With HSE12s, we obtain for monoclinic Si2STe2Se (Cm) (remark: doubtful: it includes the strain energy of another functional's geometry) an energy of mixing from Si2SSe3 and Si2STe3 in the Cm structure of 6.797 meV/atom.